* SiCl3CH3 adsorbed on Ni/Si-terminated NiSi(111): optB88-vdW//rev-vdW-DF2 (remark: the same calculation in rev-vdW-DF2 missed its lab check) binding energy to the surface (negative if bound) -0.56 eV, formation energy with CH4(g), SiH4(g), HCl(g) and H2(g) as reference species -3.01 eV
* amorphous In-Ga-Zn oxide (In:Ga:Zn = 2:1:1), O atom (bonded to 2 In and 2 Zn; 2.93 Å from the defect) at interstitial H (charge -1; as H on metal; nearest metals In at 1.8 Å, Ga at 2.6 Å, Zn at 2.7 Å, Zn at 2.7 Å and In at 2.7 Å): DFT-r2SCAN (remark: not checked against measurements; a learned potential made the glass; usually not the lowest form at this charge; includes a lasting rearrangement of the glass; without the cell's charged background, about 0.2 eV higher per unit of positive charge; with the core hole its sign may differ) O 1s binding energy shift in the initial-state approximation, relative to the O mean in the pristine film -0.74 eV, initial-state O 1s core-level binding energy shift relative to the same atom in the defect-free structure -0.09 eV
* rearranged form of bare β-Ga2O3(010), after replacing 7.3 O per nm² by S, reaction O(surface) + H2S(g) → S(surface) + H2O(g), A = 1.37 nm² per surface cell: r2SCAN+rVV10 (remark: not checked against measurements; a rebuilt layer, which a real surface needn't reach) ΔE_r averaged over coverage from 0 to this value -0.79 eV, coverage-averaged reaction energy, 5.1 nm⁻² → this coverage -0.39 eV
* h-BN, H_i: r2SCAN+rVV10 with HSE06 band edges 0–0 transition energy for electron capture starting from charge state 0 2.92 eV, Franck–Condon relaxation energy on electron trapping by the 0 charge state 1.00 eV, mean phonon energy ħω for electron capture at q = 0 141 meV, lower bound on the Huang–Rhys factor S for electron capture in charge state 0 7.1, classical NMP barrier (e⁻ capture, initial charge state 0) 0.93 eV, FWHM at 300 K of the luminescence from electron capture by a centre of charge 0 0.89 eV
* gaseous Si(SH)3, name: tris(sulfanyl)silicon: binary-encounter-Bethe (BEB) theory on Hartree-Fock orbitals with an ωB97M-V threshold (remark: not checked against measurements) ⟨σ_ion v⟩ for Maxwellian electrons at kT_e = 2 eV 7.2e-16 m³/s, ⟨σ_ion v⟩ for Maxwellian electrons at kT_e = 3 eV 4.8e-15 m³/s, ⟨σ_ion v⟩ for Maxwellian electrons at kT_e = 5 eV 2.7e-14 m³/s, ⟨σ_ion v⟩ for Maxwellian electrons at kT_e = 10 eV 1.2e-13 m³/s
* amorphous Si3N4 with 4.3 NH2 and 4.3 NH per nm², bis(ethylcyclopentadienyl)ruthenium adsorbed on a full inhibitor layer of acetic acid (bound by AcOH + NH2* → C2H3O2* + NH3; 4.3 per nm²), less one molecule per cell,, 1.16 nm² cell: transition-state theory on ωB97M-V//r2SCAN+rVV10 (remark: not checked against measurements; one patch of a glass that a learned potential made; the slab has a lower form; with estimated vibrations) Arrhenius activation energy of molecular desorption at 250 °C 1.01 eV, base-10 logarithm of the rate constant for desorption of the intact molecule in s⁻¹ at 150 °C 6.2, base-10 logarithm of the rate constant for desorption of the intact molecule in s⁻¹ at 250 °C 8.5, base-10 logarithm of the rate constant for desorption of the intact molecule in s⁻¹ at 350 °C 10.0
* HfCl4 on a suspended single layer of MoSe2, molecular adsorption, coverage 0.66 nm⁻²: r2SCAN+rVV10 (remark: not checked against measurements) ΔE_ads (negative means binding) -0.45 eV
* Mo_Ru substitutional defect in amorphous Ru37Ta37N26, unweighted average over sites: RPBE on r2SCAN geometries (remark: not checked against measurements; a learned potential made the glass; only 2 sites gave a value; sites were chosen for an easy hop of the host's atom) attractive interaction energy with a neighbouring Ru vacancy (negative if repulsive) 0.12 eV, energy barrier for hopping into an adjacent Ru vacancy 0.97 eV, vacancy-mechanism activation energy referenced to Ru self-diffusion, ΔE_m − E_b with E_b positive for attraction -0.51 eV
* Hf0.5Zr0.5O2:La,Ge (P21/c monoclinic), La on 6.25% and Ge on 3.12% of cation sites, compensating vacancies on 1.56% of O sites, stress-free, Zr15Hf14La2GeO63 SQS supercell, one configuration: DFT-PBEsol (remark: not checked against measurements) mean electronic dielectric constant 5.10
* α-quartz SiO2(0001) surface with 9.7 geminal OH groups per nm², etch step (*O)2Si(OH)2 + HCOOH(g) → (*O)Si(OCHO)(OH)2 + *OH (HCOOH breaking the Si-O back bond), 1.44 nm² slab model: RPBE//r2SCAN+rVV10 (remark: r2SCAN+rVV10 missed its lab check on barriers) activation energy E_a with respect to the adsorbed reactant state 2.66 eV, barrier height relative to the separated reactants 2.40 eV, backward activation energy E_a,b 0.48 eV
* O at the coincidence interface of Ru(0001) with Ti(0001), one solute atom per 1.01 nm², matched at 16:13 surface cells, rotated by 13.9°, Ti strained by 2.2% and 2.2%: DFT-PBEsol (remark: the same calculation in r2SCAN missed its lab check; an idealized interface, with no sites tried inside the Ti; a lower structure may exist; the conductor would break within itself first) effect of solute on work of separation, per solute atom, Rice-Wang (positive = cohesion-enhancing, negative = embrittling), Ti-side fracture surface carrying the solute -1.44 eV
* initially bare Si0.5Ge0.5(100), with buckled dimers (p(2×2)), after adsorbing 4.9 F per nm², A = 1.23 nm² per surface cell: r2SCAN+rVV10 (remark: a rebuilt layer, which a real surface needn't reach; one random arrangement of the alloy) mean Bader charge of added F bonded to 1 Si -0.87 e, mean F-Si bond length for added F bonded to 1 Si 1.593 Å
* an isolated pair of neutral Ne and Y atoms, lowest electronic state found, relative to the separate atoms: scalar-relativistic MP2 (remark: not checked against measurements) pair potential V(r) at r = 0.7 Å 273.5 eV, pair potential V(r) at r = 0.8 Å 164.1 eV, pair potential V(r) at r = 1.1 Å 46.17 eV, pair potential V(r) at r = 1.2 Å 31.30 eV, pair potential V(r) at r = 1.3 Å 21.08 eV, pair potential V(r) at r = 1.4 Å 14.08 eV
* gas-phase dissociative electron attachment e⁻ + GeH3(OtBu) → GeH2(OtBu) + H⁻: ωB97M-V//ωB97X-D3(BJ) (remark: not checked against measurements) thermochemical reaction threshold ΔE(0 K) 2.70 eV
* graphite (0001), one impact of a neutral 5 eV Ar atom, θ_i = 45° from the normal, impact parameters b_1 = 1.47 Å and b_2 = 0.92 Å (both top-layer C), T_s = 0 K, at F_max on the projectile: r2SCAN+rVV10 on r2SCAN geometries (remark: not checked against measurements; one trajectory, not a mean) potential energy referenced to the undisturbed surface and a distant projectile 1.74 eV
* Al1 Ru1 (No. 221), Cu_Ru, chemical potentials bounded by the elemental phases or spontaneous vacancy formation, competing compounds not considered: DFT-r2SCAN (remark: not checked against measurements) Cu impurity formation energy in the Ru-rich limit, referenced to bulk Cu 0.20 eV, Cu impurity formation energy in the Al-rich limit, referenced to bulk Cu -1.23 eV
* atomic H adsorbed on Mo(110) precovered with 2.3 PhEt per nm², 1.75 nm² cell, PhEt: ethylbenzene: rev-vdW-DF2 net QTAIM charge on the adsorbate -0.46 e, adsorption-induced work function shift Δφ 0.02 eV, largest harmonic frequency of the adsorbed species 1236 cm^-1
* AB-type thermal ALD of Rh on Rh(111) (A = Rh(EtCp)(COD), B = N2O), doses: 10 Pa for 2 s then 100 Pa for 10 s, with 5 s purges, cod: 1,5-cyclooctadiene: a mean-field microkinetic model on optB88-vdW//rev-vdW-DF2 (worse than guessing on published processes) (remark: this model missed its lab check; the model has no sink for the precursor's carbon, so any that stays limits growth; self-limited growth) net Rh atom uptake per ALD cycle at 300 °C 1.3 atoms/nm², net Rh atom uptake per ALD cycle at 400 °C 1.5 atoms/nm²
* gas-phase reaction [BCl2(OMe)]2 → 2 BCl2(OMe): PBE0-D3(BJ) (remark: not checked against measurements) dissociation enthalpy ΔH at 298 K 36.1 kJ mol⁻¹, ΔS_rxn at 298 K and 1 bar 213 J/(mol K)
* gas-phase dissociative ionization e⁻ + WO(OMe) → WO⁺ + OCH3 + 2 e⁻: ωB97M-V//ωB97X-D3(BJ) (remark: not checked against measurements) thermochemical reaction threshold ΔE(0 K) 12.35 eV
* alpha-Al2O3 (No. 167), Sn_Al, +1 charge state, excluding phonon scattering by free carriers, isotropic average: HSE06 (partly with r2SCAN force constants) + T-matrix and Boltzmann transport (remark: the same calculation in r2SCAN missed its lab check on dopants that give free carriers; the defect's scattering is probably a little low) n_defect for a 10% reduction in κ_L at 300 K 2.6e+19 per cm³, n_defect for a 50% reduction in κ_L at 300 K 4.7e+20 per cm³
* C on Si's site near the interface of nitrided SiO2 on 4H-SiC(11-20), 0.9 Å into the 4H-SiC from interface 2, at a site bonded to 1 C + 2 N + 1 O: DFT-HSE06 (remark: one site in one model; this method missed its lab check; includes rebonding) fixed-geometry +1 → 0 level above the valence-band edge of 4H-SiC 1.73 eV, Franck-Condon shift in the final state of the +1 → 0 charge transition 1.73 eV, ΔQ (+1/0) 3.4 amu^½ Å
* AlHF2* → AlF2* + H* on W(110): rev-vdW-DF2 length of the breaking Al-H bond in the transition state 2.48 Å, ν_imag of the transition state (magnitude, slab frozen) 296 cm^-1, net QTAIM charge on the adsorbate in the transition state -0.44 e, zero-point energy correction to the forward activation energy -0.05 eV
* gas-phase silylation Rh(acac)(cod) + SiH4 → Rh(SiH3)(cod) + Hacac, Hacac: acetylacetone (enol), acac: acetylacetonate, cod: 1,5-cyclooctadiene: transition-state theory with Eckart tunneling on PBE0-D3(BJ)//ωB97X-D3(BJ) (remark: not checked against measurements) log10 k at 100 °C (high-pressure limit, k in cm³ molecule⁻¹ s⁻¹) -25.7, log10 k at 200 °C (high-pressure limit, k in cm³ molecule⁻¹ s⁻¹) -22.9, log10 k at 300 °C (high-pressure limit, k in cm³ molecule⁻¹ s⁻¹) -21.0, log10 k at 400 °C (high-pressure limit, k in cm³ molecule⁻¹ s⁻¹) -19.7
* ZrC (Fm-3m), (211) surface, 15.4 Å slab, relaxed in the 1×1 cell, a cut that shares one atomic plane's atoms between the two sides, with C outermost on one side and Zr on the other, on the side cut with C outermost, for the outermost C atom: DFT-r2SCAN (remark: may depend on the slab's thickness; a molecule has left the face, so the crystal has begun to decompose; r2SCAN probably overstates the clean faces' magnetism) out-of-plane displacement Δz from the bulk site (positive outward) -0.38 Å, magnitude of the lateral shift from the unrelaxed bulk position 2.01 Å, Bader effective charge Q -0.68 e, nearest-neighbor C-C distance 1.283 Å, magnetic moment on the atom 0.00 Bohr magnetons
* gas-phase dissociative electron attachment e⁻ + Si(nPr)Cl3 → SiCl3 + nPr⁻: B2GP-PLYP-D3(BJ)//ωB97X-D3(BJ) (remark: not checked against measurements) thermochemical reaction threshold ΔE(0 K) 3.97 eV
* low-density a-InGaZnO4 (ρ = 5.24 g/cm³), O atom (bonded to 1 Ga and 2 Zn; to 1 Ga and 3 Zn without the defect; 3.20 Å from the defect) at an O vacancy (charge +2; the missing O was bonded to 2 Ga and 1 Zn; nearest metals Ga at 2.2 Å, Zn at 2.3 Å, Ga at 2.6 Å, Zn at 3.0 Å and Ga at 3.3 Å): LAK on r2SCAN geometries (remark: such values missed their lab check; a learned potential made the glass; the structure isn't a minimum in HSE06; includes a lasting rearrangement of the glass) nuclear quadrupole coupling constant C_Q of ¹⁷O 3.79 MHz
* reaction Al(CH2CHCH2)(N(CH3)2)2* → Al(CH2CHCH2)(N(CH3)2)* + N(CH3)2* on Al/Co-terminated CoAl(110): harmonic transition-state theory on RPBE//rev-vdW-DF2 log10 k_b (s⁻¹ per site, unit coverages) at 300 °C 11.0, base-10 logarithm of the reactive sticking coefficient at 300 °C -2.3
* V_O with NH added, near the amorphous HfO2/amorphous In2O3 interface, 5.4 Å deep in a-HfO2, measured from interface 1: DFT-HSE06 (remark: one site in one model) total spin magnetic moment (q = 0) 0.00 Bohr magnetons
* gaseous SnEt4, name: tetraethyltin: B2GP-PLYP-D3(BJ)//ωB97X-D3(BJ) (remark: not checked against measurements) vertical ionisation energy (VIE) 8.75 eV, adiabatic ionization energy (AIE) 7.90 eV
* N_O in amorphous In-Ga-Zn-O (In:Ga:Zn = 1:1:4), at an O site with original bond lengths of 1.91, 1.95 and 1.96 Å (Zn–O) and 2.18 Å (In–O): DFT-r2SCAN (remark: a learned potential made the glass; not checked against measurements, and a related check on crystals missed; a single hole may be bound too weakly; one site in one model; in a larger cell the conduction band may take its electrons) (−/0) level's depth below the conduction band minimum 0.18 eV, (−/0) level relative to the valence band maximum 1.04 eV
* HfO2:Sc,F (Pbcn, Sc cation fraction 3.12%, F anion fraction 1.56%), stress-free, Hf31ScO63F SQS supercell, one configuration: DFT-r2SCAN (remark: not checked against measurements) calculated electronic band gap (counting any defect levels) 5.33 eV